First-principles data

ωB97M-V//r²SCAN+rVV10 with a CCSD(T) cluster correction gives the reaction O-SiMe3* + NH2 → O-SiMe2(CH2)* + NH3 (hydrogen abstraction by a radical; following O-H* + SiMe3(NMe2) → O-SiMe3* + HNMe2; the grafted Si is bonded to one O of the surface) on silanol-terminated SiO2(101) in the α-cristobalite structure, α_OH = 4.9 OH/nm² (single silanols only) (1.63 nm² supercell) (remark: not checked against measurements; depends on whether the radical takes a hydrogen bond) a transition-state energy relative to the adsorbed state of 0.84 eV, an apparent barrier referenced to separated reactants of 0.42 eV and a backward barrier from the adsorbed products of 0.88 eV.
scalar-relativistic Hartree-Fock predicts that the F + Nb system (two neutral atoms in free space) (zero of energy at infinitely separated atoms, lowest electronic state obtained) (remark: not checked against measurements) has an interaction energy at a separation of 0.5 Å of 759.5 eV, an interaction energy at a separation of 0.6 Å of 429.3 eV, an interaction energy at a separation of 0.7 Å of 239.6 eV, an interaction energy at a separation of 0.8 Å of 136.1 eV, an interaction energy at a separation of 0.9 Å of 79.43 eV and an interaction energy at a separation of 1 Å of 47.30 eV.
LAK on r²SCAN geometries predicts that InP (F-43m) with Mg on 3.7% of the In sites (7.3×10²⁰ cm⁻³) (periodic array of neutral dopants, at the undoped r2SCAN+rVV10 lattice, no spin-orbit coupling) (remark: not checked against measurements) has an rms hole–defect scattering matrix element of the dopant multiplied by supercell volume Ω, for q = 0.62 Å⁻¹ at 0.28 eV from the valence band maximum of 7 eV Å³.
ωB97M-V/SMD//B3LYP-D4 predicts that Si(OSiH3)2(OH)-OSiH3 + NH4⁺/F⁻ (aqueous Si–O cleavage, SiO2 cluster model) (3 extra explicit H2O, [preassociated etchant] = 1 M, associative mechanism) (remark: this method missed its lab check) has a ΔE_elec of the reactant complex vs. separated reactants of -50.0 kJ mol⁻¹, a ΔE_elec of TS1 (Si-F formation) vs. separated reactants of -35.3 kJ mol⁻¹, a ΔE_elec of the intermediate (adduct) vs. separated reactants of -59.2 kJ mol⁻¹, an electronic energy change from the isolated reactants to transition state 2 (Si-O bond dissociation) of -2.9 kJ mol⁻¹ and an E_el(product complex) − E_el(separated reactants) of -38.4 kJ mol⁻¹.
LAK on r²SCAN geometries gives an O atom (bonded to 2 Ga and 1 Zn; 3.79 Å from the defect) at interstitial H (charge -1; as a hydroxyl; nearest metals Zn at 2.4 Å, Zn at 2.5 Å, Zn at 2.8 Å, In at 2.9 Å and Ga at 2.9 Å) in amorphous In-Ga-Zn-O (In:Ga:Zn = 1:3:2) (remark: such values missed their lab check; a learned potential made the glass; metals trap two of the electrons, and in HSE06 such forms are almost never as stable as charge +1) a ¹⁷O quadrupolar coupling constant C_Q of 4.27 MHz.
r²SCAN predicts that a Zn atom (bonded to 4 O; 3.16 Å from the defect) at interstitial H (charge -1; as H on metal; nearest metals Ga at 1.6 Å, Zn at 3.1 Å, Zn at 3.2 Å, Ga at 3.2 Å and Zn at 3.3 Å) in low-density amorphous InGaZnO4 (5.24 g/cm³) (remark: such values missed their lab check; a learned potential made the glass; usually not the lowest form at this charge) has a ⁶⁷Zn NQCC (C_Q) of 22.7 MHz and a quadrupolar asymmetry parameter η_Q of 0.42.
r²SCAN+rVV10 gives an individual Ir ad-atom on Ir(111) whose topmost layer has one in four atoms replaced by Ge (remark: this method missed its lab check on metal adatoms; the added element's arrangement is assumed; one such structure, met by chance) an adsorption energy from the free atom, once it has entered or rearranged the surface of -7.870 eV.
r²SCAN predicts that Pt-site Li at the (111) ISF in cubic platinum (Fm-3m, no. 225) has a Q_Bader(Li), site nearest the fault plane of 0.87 e, a d_min(Li–X) at the site nearest the fault plane, X = any neighboring atom of 2.745 Å, a Bader charge of Li far from the fault of 0.87 e, a nearest-neighbor distance of Li far from the fault of 2.731 Å and a ΔV_rel at a site remote from the fault plane of -3.8 Å^3.
binary-encounter-Bethe (BEB) theory on Hartree-Fock orbitals with an ωB97M-V threshold gives gaseous iPrNH2 (name: isopropylamine) (remark: not checked against measurements) a total EI cross section (70 eV) of 10.7 Å², a total EI cross section (100 eV) of 10.5 Å², a total EI cross section (200 eV) of 8.39 Å², a total EI cross section (500 eV) of 4.93 Å² and a total EI cross section (1000 eV) of 2.99 Å².
B2GP-PLYP-D3(BJ)//ωB97X-D3(BJ) gives the gas-phase dissociative electron attachment e⁻ + ZrCp(NH2)2 → Zr(NH2)2 + Cp⁻ (remark: not checked against measurements; a ground state's spin is unsure) a thermochemical reaction threshold ΔE(0 K) of 2.95 eV.
rev-vdW-DF2 gives interstitial palladium within the layer of free-standing single-layer 2H-WSe2 (remark: the same atoms are lower as another defect; such values missed their lab check) a (0/-1) thermodynamic transition level above the valence band edge of 1.43 eV, a (0/-1) thermodynamic transition level below the conduction band edge of 0.17 eV, a position of the 0/-1 defect transition level relative to E_vac of -3.89 eV, a (-1/-2) thermodynamic transition level above the valence band edge of 1.41 eV, a (-1/-2) thermodynamic transition level below the conduction band edge of 0.19 eV and a position of the -1/-2 defect transition level relative to E_vac of -3.91 eV.
HSE06 + Boltzmann transport with a constant mean free path predicts that ZrCu2Zn (Fm-3m) (r2SCAN structure) (remark: the same calculation in r2SCAN missed its lab check) has a 295 K ordinary Hall coeff. (low field, − for electrons, + for holes) of 3.81 ×10⁻¹⁰ m³/C.
r²SCAN gives an O atom (bonded to 2 In and 1 Ga; to 3 In and 1 Ga without the defect; 2.89 Å from the defect) at interstitial H (charge +1; as a hydroxyl; nearest metals In at 2.6 Å, In at 2.7 Å, Ga at 2.9 Å, In at 3.0 Å and Ga at 3.1 Å) in amorphous In-Ga-Zn-O (In:Ga:Zn = 3:1:2) (remark: such values missed their lab check; a learned potential made the glass) a ¹⁷O quadrupolar coupling constant C_Q of -4.09 MHz and a quadrupolar asymmetry parameter η_Q of 0.75.
B2GP-PLYP-D3(BJ)//ωB97X-D3(BJ) predicts that the gas-phase dissociative electron attachment e⁻ + CHCl=CHCl → CHClCH + Cl⁻ (parent molecule: (Z)-1,2-dichloroethylene) (remark: not checked against measurements) has a thermochemical reaction threshold ΔE(0 K) of 0.46 eV.
ωB97X-D3(BJ) gives gaseous Ge(hmds) (name: (bis(trimethylsilyl)amido)germanium) a Hirshfeld charge on Ge of 0.17 e, a Hirshfeld charge on the bis(trimethylsilyl)amido ligand of -0.17 e, a Hirshfeld spin population on the Ge atom of 0.81 and a Hirshfeld spin population on the bis(trimethylsilyl)amido ligand of 0.19.
PBEsol predicts that polar o-HfO2 with 6.25% of the cations replaced by Y and 1.56% of the O sites left vacant as compensation ((001) film, -1% biaxial strain, one Hf30Y2O63 SQS) (remark: not checked against measurements) has a mean static relative permittivity at constant strain of 21.5, an ε_⊥ (static, normal to the film plane, fixed strain) of 22.5, a mean high-frequency relative permittivity of 5.07, an ε_a at fixed strain (static, long axis) of 19.1, an ε_22^S (static) of 22.9 and an ε_33^S (static, polar axis c) of 22.5.